compound & symmetry & case & functional & remark & f_res,min from the phonon scattering phase shifts, sharp or broad resonance [THz] \\
\hline
alpha-Ga2O3 & R-3c & P on O's site, charge -1 & PBEsol (partly with r²SCAN force constants) + T-matrix & not checked against measurements; the defect's scattering is probably a little low; a charged defect's resonance can depend on the cell's size & 2.4 \\
cubic aluminum arsenide & - & substitutional Zr on the Al site (ZrAl), q = +1 & PBEsol (partly with r²SCAN force constants) + T-matrix & not checked against measurements; the defect's scattering is probably a little low; a charged defect's resonance can depend on the cell's size & 1.8 \\
monoclinic hafnium oxide & - & substitutional Nb on the Hf site (NbHf), q = +1 & PBEsol (partly with r²SCAN force constants) + T-matrix & not checked against measurements; the defect's scattering is probably a little low; a charged defect's resonance can depend on the cell's size; the host's anharmonic force constants fit less well than usual & 6.3 \\
C & Fd-3m & Te on C's site, charge -1, 1 unpaired electron, Te relaxed off the site & PBEsol (partly with r²SCAN force constants) + T-matrix & not checked against measurements; leaves out scattering by the defect's spin or reorientation; from a small supercell, whose images affect the defect strongly & 5.2 \\